Calculated properties

| Crystal | Symmetry | Case | Functional | Remark | Result |
|---|---|---|---|---|---|
| PdRhIr | #164 | - | DFT (r2SCAN) | - | density of electronic states g(E) within roughly 0.4 eV on either side of the Fermi level 1.207 states/eV per atom |
| W | - | Bi at a substitutional site (Bi_W), 1 of 32 replaced | DFT (r2SCAN) | - | lattice parameter a 3.183 Å; mean dopant–neighbour distance over the 8 closest atoms 2.839 Å; ΔV_atom/V_atom 1.156 % |
| In2AuNiPd | #156 | - | hybrid DFT (HSE06) | doubtful: it includes the strain energy of another functional's geometry | E_f -0.30 eV per atom |
| CaSrSb | #139 | - | DFT (r2SCAN) | doubtful | CBM effective mass 0.68 m_0 |
| CuCoS2 | P21/m | - | DFT (r2SCAN) | - | Debye temperature from elastic constants 363.3 K |
| RuWTa2 | #225 | neutral Ru antisite on the W site (Ru_W), 32-site supercell, all Δμ = 0 relative to the elemental phases | hybrid DFT (HSE06) | doubtful: it includes the strain energy of another functional's geometry | E_f -0.71 eV |
| GaB4As5 | #44 | - | HISS | doubtful | mh* (harmonic average over directions) 0.254 m_0 |
| cubic perovskite FeSrO3 | #221 | - | WC | - | volume 11.0 Å3/atom |
| Ti3Sn12S15P2Se13 | Cm | far pair | rVV10 | doubtful | defect pairing energy (negative when pairing is favourable) -0.023 eV |
| AlRuLa2O6 | #148 | (11-20)-oriented surface, slab thickness = 8.3 Å | hybrid DFT (HSE06) | - | theoretical energy band gap 1.95 eV |
| AsP | #10 | atomically thin sheet, number of layers: 3 | rMGGAC | - | density of electronic states g(E) within roughly 0.2 eV on either side of the Fermi level 0.108 states/eV per atom |
| MnCuCs2I6 | #139 | - | DFT (PBEsol) | doubtful: the gap is so narrow that the bands may be inverted | CBM effective mass 0.25 m_0 |